initially clean Mo(100) surface with F at a coverage of 5.1 × 10¹⁴ cm⁻², recoil ejection of F from the surface, kick along the outward normal to the F atom, which has 2 F-Mo bonds to the surface and is outermost, 0.79 nm² cell at 0 K, one trajectory after a recoil of 6.045 eV by r2SCAN molecular dynamics (remark: the fragment may still share charge with the slab where its flight was stopped) -> normal translational energy E_n of F at time 7.06 fs 5.12 eV, normal translational energy E_n of F at time 15.05 fs 3.71 eV, normal translational energy E_n of F at time 22.84 fs 2.74 eV, normal translational energy E_n of F at time 33.9 fs 1.93 eV, normal translational energy E_n of F at time 46.8 fs 1.50 eV